DFT results

According to HSE, Rh2In2Sn (space group P-3m1) (+3% biaxial strain in the (0001) plane, other dimensions held) (remark: without LO-TO splitting) has a highest optical phonon frequency at Γ of 181 cm⁻¹.
According to HSE06+D3(BJ), MgZnPb2Br8 (space group C2/m) (remark: without LO-TO splitting) has a highest optical phonon frequency at Γ of 231 cm⁻¹.
According to LDA, Cd2HgS2Te (space group Imm2) (+3% biaxial strain in the (010) plane, other dimensions held) (remark: without LO-TO splitting) has a highest optical phonon frequency at Γ of 262 cm⁻¹.
At the r²SCAN+D3(BJ) level, GeBiTe3 (space group R-3) (on the lattice of SiBiTe3) (remark: without LO-TO splitting) shows a highest optical phonon frequency at Γ of 289 cm⁻¹.
According to r²SCAN, Ca<sub>2</sub>CdTeO<sub>6</sub> (space group R3) (remark: without LO-TO splitting) has a highest optical phonon frequency at Γ of 707 cm⁻¹.
According to GGA-PBEsol, Mg5SSe4 (space group Immm) (remark: without LO-TO splitting) has a highest optical phonon frequency at Γ of 311 cm⁻¹.
At the GGA-PBEsol level, LaTaN2O (space group Pmc21) (remark: without LO-TO splitting) shows a highest optical phonon frequency at Γ of 910 cm⁻¹.
According to r²SCAN, FeAu<sub>3</sub> (space group Pmmn) (cell parameters taken from TaAu<sub>3</sub>) (remark: without LO-TO splitting) has a highest optical phonon frequency at Γ of 161 cm⁻¹.
According to CAM-B3LYP, ilmenite-type calcium stannate (-3% axial strain in the [11-20] direction) (remark: without LO-TO splitting) has a highest optical phonon frequency at Γ of 653 cm⁻¹.
According to SevenNet-l3i5 (machine-learned potential), FeRh<sub>3</sub>Al<sub>2</sub> (space group P4/mmm) (+3% axial strain in the [100] direction) (remark: without LO-TO splitting) has a highest optical phonon frequency at Γ of 371 cm⁻¹.
According to r²SCAN, SeO2 (space group P212121) (remark: without LO-TO splitting) has a highest optical phonon frequency at Γ of 975 cm⁻¹.
According to HSE, SrPb<sub>5</sub>Se<sub>6</sub> (space group C2/m) (under 1.5 GPa) (remark: without LO-TO splitting) has a highest optical phonon frequency at Γ of 152 cm⁻¹.
At the N12 level, vacancy-ordered double perovskite cesium zirconium bromide (space group Fm-3m) (remark: without LO-TO splitting) shows a highest optical phonon frequency at Γ of 217 cm⁻¹.
According to LDA, VAu (space group P4/nmm) (remark: doubtful; without LO-TO splitting) has a highest optical phonon frequency at Γ of 232 cm⁻¹.
At the r²SCAN level, MgInAlSe4 (space group I-4) (+0.5% biaxial strain in the (110) plane) (remark: without LO-TO splitting) shows a highest optical phonon frequency at Γ of 364 cm⁻¹.
At the GGA-PBEsol level, Sc<sub>4</sub>N<sub>3</sub> (space group I4/mmm) (remark: without LO-TO splitting) shows a highest optical phonon frequency at Γ of 572 cm⁻¹.